Simulation summary

| crystal | space group | theory | remark | result |
|---|---|---|---|---|
| monoclinic Ca2MnHfO6 | P21/c | r²SCAN+U | - | stiffness coefficient c46 4.5 GPa |
| orthorhombic palladium ditelluride | Cmce | r²SCAN+rVV10 | elastically unstable | stiffness coefficient c44 -3.7 GPa; stiffness coefficient c55 27.0 GPa; stiffness coefficient c66 25.4 GPa |
| tetragonal ZrNbIr6 | P4/mmm | r²SCAN | - | stiffness coefficient c11 501 GPa; stiffness coefficient c12 221 GPa; stiffness coefficient c13 217 GPa; stiffness coefficient c33 500 GPa; stiffness coefficient c44 237 GPa; stiffness coefficient c66 242 GPa |
| monoclinic MnC6N2H4Br2 | P21 | r²SCAN+rVV10 | - | stiffness coefficient c11 31.4 GPa; stiffness coefficient c12 12.2 GPa; stiffness coefficient c13 6.7 GPa; stiffness coefficient c22 47.9 GPa; stiffness coefficient c23 14.0 GPa; stiffness coefficient c33 13.0 GPa |
| La6Ir2PtAu3 | C2/m | r²SCAN | - | stiffness coefficient c44 32.9 GPa; stiffness coefficient c55 33.0 GPa; stiffness coefficient c66 26.6 GPa; stiffness coefficient c15 -10.4 GPa; stiffness coefficient c25 11.1 GPa; stiffness coefficient c35 0.4 GPa |
| Y3Ir2PdSn3 | P-62m | r²SCAN | - | stiffness coefficient c11 197 GPa; stiffness coefficient c12 67.2 GPa; stiffness coefficient c13 103 GPa; stiffness coefficient c33 132 GPa; stiffness coefficient c44 67.8 GPa |
| triclinic Ni(UO2)2(PO4)2·12H2O | P-1 | r²SCAN+U+rVV10 | - | stiffness coefficient c24 -3.2 GPa; stiffness coefficient c25 -4.1 GPa; stiffness coefficient c26 8.3 GPa; stiffness coefficient c34 -4.8 GPa; stiffness coefficient c35 1.2 GPa; stiffness coefficient c36 -0.7 GPa |
| tetragonal Zr3InN | P4/mbm | r²SCAN | - | stiffness coefficient c11 262 GPa; stiffness coefficient c12 89.0 GPa; stiffness coefficient c13 108 GPa; stiffness coefficient c33 185 GPa; stiffness coefficient c44 37.3 GPa; stiffness coefficient c66 74.5 GPa |